Crystal & Space group & Functional & Result \\
\hline
rhombohedral FePt2Al4 & R-3m & r²SCAN & Curie Weiss temperature -388 K \\
orthorhombic LaAg2Al4 & Cmmm & r²SCAN & resistivity times mean free path along worst axis 29.7 ×10⁻¹⁶ Ω m² \\
Ca6Ag5Sn & Immm & r²SCAN & elastic constant (C11) 72.7 GPa; elastic constant (C12) 29.3 GPa; elastic constant (C13) 20.3 GPa; elastic constant (C22) 68.8 GPa; elastic constant (C23) 29.3 GPa; elastic constant (C33) 71.2 GPa \\
trigonal Nb2V4W3 & P-3m1 & r²SCAN & absorption of a small sphere in water (400 to 700 nm) 11 μm²/μm³; absorption of a small sphere in water (700 to 1350 nm) 4.8 μm²/μm³ \\
triclinic TiO (titanium monoxide) & P1 & r²SCAN+U & electrons per atom (filled shells, Ti 3d) 2.5; band centre from the Fermi level (filled shells, Ti 3d) -2.79 eV; electrons per atom (filled shells, O 2p) 5.0; band centre from the Fermi level (filled shells, O 2p) -6.48 eV \\
B2 nickel monoaluminide & - & r²SCAN & reflectance (450 nm) 51 %; reflectance (550 nm) 35 %; reflectance (633 nm) 30 %; reflectance (650 nm) 31 % \\
orthorhombic FeCo2Pt3 & Cmmm & r²SCAN & states at the Fermi level 0.55 per eV per atom \\
hexagonal Rb2PaSi3O9 & P63/m & r²SCAN & electrons per atom (filled shells, Rb 4p) 6.0; band centre from the valence band top (filled shells, Rb 4p) -12.97 eV; electrons per atom (filled shells, Pa 6d) 1.4; band centre from the valence band top (filled shells, Pa 6d) -6.89 eV; electrons per atom (filled shells, Pa 5f) 1.8; band centre from the valence band top (filled shells, Pa 5f) -2.29 eV \\
Tl2TiBrCl5 & I4mm & r²SCAN+rVV10 & nearest neighbours (Ti–Cl) 2.33 Å; nearest neighbours (Ti–Br) 2.53 Å; nearest neighbours (Tl–Br) 3.44 Å \\
rhombohedral La4C2S & R-3m & r²SCAN+rVV10 & reflectance (450 nm) 32 %; reflectance (550 nm) 44 %; reflectance (633 nm) 40 %; reflectance (650 nm) 39 % \\
tetragonal La2PdPt4Ga3 & P-4m2 & r²SCAN & nearest neighbours (Pt–Ga) 2.49 Å; nearest neighbours (Pd–Pt) 2.69 Å; nearest neighbours (La–Pt) 3.10 Å \\
rhombohedral KZn2(BO3)Br2 & R32 & r²SCAN & quadrupole coupling size (Br) 151 MHz; highest NQR line (Br) 75.3 MHz \\